Within r2SCAN meta-GGA, the (10-3) surface of Pd5Se4 (space group P21/c) is found to have a vacuum work function of 5.34 eV.

Within r2SCAN+rVV10, Hg2LaTe(1 1 1) surface (space group Cmcm, No. 63) is found to have a vacuum work function of 3.37 eV.

Within r2SCAN+D4, Sc2TeI2(0001) surface (space group R-3m, No. 166) is found to have a vacuum work function of 3.64 eV.

Within r2SCAN meta-GGA, MgY2S3(10-13) surface (space group P-3m1, No. 164) is found to have a vacuum work function of 2.67 eV.

RuNb4(0 0 1) surface (space group C2/m, No. 12) was studied in r2SCAN meta-GGA, where its vacuum work function equals 3.63 eV.

Within r2SCAN meta-GGA, In2CuCa(1 3 0) surface (space group Cmcm, No. 63) is found to have a vacuum work function of 3.60 eV.

Within r2SCAN meta-GGA, Ti2Hf2C3(3 1 -1) surface (space group C2/m, No. 12) is found to have a vacuum work function of 3.65 eV.

Within r2SCAN meta-GGA, the (001) surface of Ti5InSb2 (space group I4/mcm) is found to have a vacuum work function of 3.69 eV.

312 MAX phase SnTi3C2(0001) surface was studied in r2SCAN meta-GGA, where its vacuum work function equals 4.86 eV.

Within r2SCAN+rVV10, BiHg8(1 0 -1) surface (space group P-1, No. 2) is found to have a vacuum work function of 4.28 eV.